Simulation summary

rev-vdW-DF2 predicts that chain-C6 adsorbed on Ni/Si-terminated NiSi(111) (chain-C6: a chain of bare carbon atoms) (remark: the surface itself rearranges) has a shortest bond from adsorbate C to surface Si of 1.81 Å, a shortest bond from adsorbate C to surface Ni of 1.97 Å and a longest C-C bond length within the adsorbate of 1.45 Å.

rev-vdW-DF2 gives CH₂NH adsorbed on C49 TiSi₂(021) with Si termination (a < c < b setting) (remark: the surface itself rearranges) a shortest bond from adsorbate C to surface Si of 1.90 Å, a shortest bond from adsorbate N to surface Ti of 2.19 Å, a C-H bond length within the adsorbate of 1.10 Å, a C-N bond length within the adsorbate of 1.49 Å and a N-H bond length within the adsorbate of 1.03 Å.

rev-vdW-DF2 gives CHNCH adsorbed on the Si-terminated (112) surface of tetragonal MoSi₂ (remark: the surface itself rearranges) a shortest bond from adsorbate C to surface Si of 1.85 Å, a shortest bond from adsorbate N to surface Si of 1.88 Å, a C-H bond length within the adsorbate of 1.09 Å and a longest C-N bond length within the adsorbate of 1.39 Å.

rev-vdW-DF2 gives CH₂NC(CH₂)N* on Si-terminated NiSi₂(111) a shortest bond from adsorbate C to surface Si of 1.94 Å, a shortest bond from adsorbate N to surface Si of 1.70 Å, a shortest bond from adsorbate N to surface Ni of 2.10 Å, a longest C-H bond length within the adsorbate of 1.11 Å, a longest C-N bond length within the adsorbate of 1.42 Å and a C-C bond length within the adsorbate of 1.50 Å.

vdW-DF2 predicts that CpH adsorbed on bare CoSi2(111), ending in a Si-Co-Si trilayer (coverage 0.91 per nm², intact) (remark: the slab relaxes otherwise than in r2SCAN+rVV10; may include a relaxation of the slab itself) has a shortest bond from adsorbate C to surface Si of 2.02 Å.

rev-vdW-DF2 predicts that C2(ads) on PtSi(011) (b < a < c setting) with outermost Si layer has a shortest bond from adsorbate C to surface Si of 1.87 Å and a C-C bond length within the adsorbate of 1.26 Å.